{"formula": "CuCoSnS4", "sg": "Imma", "xc": "r²SCAN", "strongest infrared line [cm-1]": 353, "strongest infrared line's intensity [km/mol]": 128, "total infrared intensity [km/mol]": 940, "highest polar longitudinal frequency [cm-1]": 401}
{"formula": "Ba2MgUO6", "sg": "Fm-3m", "xc": "r²SCAN", "strongest infrared line [cm-1]": 568, "strongest infrared line's intensity [km/mol]": 3197, "total infrared intensity [km/mol]": 7659, "highest polar longitudinal frequency [cm-1]": 676}
{"formula": "BaF4Mn", "sg": "No. 36", "xc": "PBEsol+U", "strongest infrared line [cm-1]": 193, "strongest infrared line's intensity [km/mol]": 321, "total infrared intensity [km/mol]": 1438, "highest polar longitudinal frequency [cm-1]": 459}
{"formula": "CsGe4Li12Na3O16", "sg": "No. 87", "xc": "r²SCAN", "strongest infrared line [cm-1]": 732, "strongest infrared line's intensity [km/mol]": 1829, "total infrared intensity [km/mol]": 16263, "highest polar longitudinal frequency [cm-1]": 831}